Simulation summary

| Crystal | Symmetry | Case | experiment | Method | Remark | Result |
|---|---|---|---|---|---|---|
| B2ScTa | Pmn21, No. 31 | (100) facet, 7.8 Å film | - | PBE | - | E_vac − E_F 3.23 eV |
| La2S3 | Pnma | (010) surface, 8.2 Å film | bulk La2S3 (phase not stated): band gap = 2.77 eV | revPBE+D3 | - | computed VBM–CBM gap 1.64 eV |
| zinc zirconate (ZnZrO3) | R3c, No. 161 | - | - | PBEsol | - | lowest zone-centre optic mode frequency (negative when imaginary) 89.60 cm^-1; average high-frequency dielectric constant 5.037 |
| Cd4MgTe8Zn3 | I-4m2, No. 119 | - | - | PBE+rVV10L | doubtful: it includes the strain energy of another functional's geometry | mixing energy relative to CdZnTe2 and CdMgTe2 in the P-4m2 structure 3.109 meV atom⁻¹ |